Computed values

Crystal & Space group & System & Theory & Remark & Result \\
\hline
Cd8Si8Sb15As & C2, No. 5 & - & HSEsol & - & theoretical band gap Eg 0.98 eV \\
ScRhSi(102) surface & Pnma, No. 62 & - & r2SCAN+rVV10 & - & surface energy 2.13 J m-2 \\
V6GeSi(221) surface & Pm-3, No. 200 & - & DFT-PBEsol & - & work function Φ 4.09 eV \\
Cu64B & Fm-3m, No. 225 & spin-restricted & DFT-r2SCAN & - & volume 11.4 Å³/atom \\
Hf3Al4C6(0001) surface & R-3m, No. 166 & - & DFT-PBEsol & - & surface energy 1.19 J m-2 \\
ScHfN2 & R-3m, No. 166 & - & DFT-r2SCAN & - & total magnetic moment per atom 0.00 μB/atom \\
Mn2Te3O8(110) surface & C2/c, No. 15 & - & DFT-r2SCAN & - & surface energy 0.38 J m-2 \\
Gd3GaN(100) surface & Pm-3m, No. 221 & - & DFT-r2SCAN & on the Gd2N side of (100), next to Gd & r2SCAN activation energy for dissociation of adsorbed H2 0.21 eV; activation barrier Ea for dissociative adsorption of H2(g) calculated with the r2SCAN functional 0.07 eV; H2 dissociated-state energy with the fragments next to each other (r2SCAN meta-GGA) -2.12 eV; energy of the H2 dissociation transition state with the r2SCAN functional 0.07 eV \\
K2Ti8O17 & C2/m & (110) surface & r2SCAN+U & - & surface energy 0.80 J m-2 \\
Cr2O(PO4) & C2/c, No. 15 & - & r2SCAN+U+rVV10 & - & total magnetic moment per atom 0.00 μB/atom \\
ferroelectric LiTaO3 & - & - & an optimally tuned hybrid (PBE-based, with a spin-orbit correction) & - & min. direct gap minus Eg (optimally tuned hybrid DFT) 0.02 eV \\
ScGe2 & Cmcm, No. 63 & - & r2SCAN+rVV10 & - & bulk elastic modulus 89 GPa \\